First-principles data

Sn (space group I41/amd, no. 141), white-tin-type structure, (010)[100] shear, other stresses relaxed
functional: DFT-r2SCAN
d(Sn–Sn) (most elongated Sn–Sn bond, shear strain γ = 14%): 3.082 Å
d(Sn–Sn) (most elongated Sn–Sn bond, shear strain γ = 15.8%): 3.096 Å
d(Sn–Sn) (most elongated Sn–Sn bond, shear strain γ = 16.2%): 3.111 Å
d(Sn–Sn) (most elongated Sn–Sn bond, shear strain γ = 16.6%): 3.257 Å
d(Sn–Sn) (most elongated Sn–Sn bond, shear strain γ = 17.5%): 3.253 Å